Simulation summary

Ti(C6H6)2/(CH3)3CNH2 thermal ALD of TiN (Ti(C6H6)2 dosed first) on N/Ti-terminated TiN(100), doses: 10 Pa for 2 s then 100 Pa for 10 s, with 5 s purges
functional: a mean-field microkinetic model on r2SCAN+rVV10//rev-vdW-DF2 (worse than guessing on published processes)
remark: this model missed its lab check; the model lacks some of a nitride's states, so a lack of growth may be false; growth from the precursor alone may be false; the model has no sink for the precursor's carbon, so any that stays limits growth; self-limited growth, with solid C favoured
net growth per cycle (GPC) of N at 300 °C: 0.16 atoms/nm²
net growth per cycle (GPC) of Ti at 300 °C: 0.16 atoms/nm²
net growth per cycle (GPC) of N at 400 °C: 0.47 atoms/nm²
net growth per cycle (GPC) of Ti at 400 °C: 0.48 atoms/nm²